{"compound": "Mg3RhAg2", "space_group": "P4/mmm", "system": "Au substituting for Mg (13-fold site), 1 in 12", "method": "r2SCAN+rVV10", "near-Fermi-level density of states (DOS, window half-width ≈ 0.4 eV) [states/eV per atom]": 0.302}